Compound & Symmetry & System & Functional & Remark & Result \\
\hline
L12 CuAu₃ & - & - & RPBE & - & average DOS within approximately ±0.2 eV of the Fermi level 0.316 states/eV per atom; mean Fermi velocity ⟨v_F⟩ 8.376 10⁵ m/s \\
AlGaSc₂N₄ & #82 & neutral gallium vacancy, 32-atom supercell, referenced to the pure elements & SevenNet-0+D3(BJ) (machine-learned potential) & - & ΔE_f 7.17 eV \\
PbPt & - & (10-10)-oriented film, ~11 Å thick, outermost Pb replaced by Bi & DFT-PBE & - & nearest-neighbor distance averaged over all atoms 2.797 Å; height difference Δz between the highest and lowest atoms 9.751 Å; first-neighbor distance from a substitutional site to the film's host atoms 2.857 Å \\
(11-20) CuPt-ordered In₀.₅Ga₀.₅P surface & - & 6.0-Å-thick slab & PBEsol+D3(BJ) & doubtful: it includes the strain energy of another functional's geometry & E_surf 1.04 J m⁻² \\